Simulation summary

At the PET-OMat-S (machine-learned potential) level, HfSi2GeO8 in Cmm2, no. 35 shows a lowest optical phonon at the zone centre (negative if imaginary) of 57.87 cm⁻¹.